DFT results

## orthorhombic HfCa<sub>2</sub>O<sub>4</sub> in Pmc2<sub>1</sub>
r2SCAN meta-GGA results
volume: 14 Å³ per atom

## Ti5TaC2N4 in Cmmm
r2SCAN meta-GGA results
volume: 10 Å³ per atom

## orthorhombic Ge<sub>2</sub>Si in Imma
G0W0 from r2SCAN (with r2SCAN's spin-orbit coupling added) results
computed least direct gap by G0W0 with spin-orbit coupling: 1.04 eV
computed excess of the least direct gap over the band gap by G0W0 with spin-orbit coupling: 0.00 eV

## tetragonal Sc<sub>2</sub>GeSe in P4/nmm, (001) facet
the study of adsorption in HSE06+D4 (starting from r2SCAN's structures) results
adsorption energy of O by HSE06+D4: 0.84 eV

## tetragonal Ir<sub>5</sub>FeMg<sub>2</sub>B<sub>2</sub> in P4/mbm
r2SCAN meta-GGA results
shear modulus: 122 GPa
Young's modulus: 313 GPa

## LiAg24Ca7F48 in Cm
r2SCAN meta-GGA results
volume: 15 Å³ per atom

## brannerite-type V<sub>2</sub>MgO<sub>6</sub>
r2SCAN+U results
magnetic moment: 0.0 μB per atom

## Y3ThPa3Ge2Si11 in Pm
r2SCAN meta-GGA results
density: 6.94 g/cm³
cohesive energy: 5.42 eV/atom
states at Fermi level: 0.618 per eV per atom

## rhombohedral Zr<sub>8</sub>O<sub>2</sub>N<sub>7</sub> in R-3m
r2SCAN meta-GGA results
formation energy: -2.1 eV per atom

## triclinic Al<sub>2</sub>Os<sub>2</sub>Ru<sub>4</sub>MgSi<sub>7</sub> in P-1
r2SCAN meta-GGA results
formation energy: -0.6 eV per atom

## Nb2Fe3Si in P63/mmc
r2SCAN meta-GGA results
largest atomic moment: 2.29 μB
magnetisation: 0.00 T
size of the spin polarisation at Fermi level: 0.00 %
lead of parallel spins over the best other order: -23.4 meV per magnetic atom

## tetragonal Ga<sub>2</sub>ZnGeP<sub>4</sub> in I-42m
G0W0 with the Wannier-Mott model (from r2SCAN) results
remark: estimated for the indirect exciton, with the direct one at 2.24 eV, and with the binding by the Wannier-Mott model
computed optical gap by G0W0 and the Bethe-Salpeter equation: 2.15 eV